Calculated properties

Within r2SCAN, Zr5Pt2In4 [Pbam] is found to have a B0 of 119 GPa. Gd8AgGa7O24 [P-1] was studied in r2SCAN, where its B0 equals 183 GPa. LiAgAu2Ti2O6 [C2] was studied in r2SCAN, where its B0 equals 131 GPa. Ba3AgN [Pm-3m] was studied in PBEsol, where its B0 equals 32 GPa.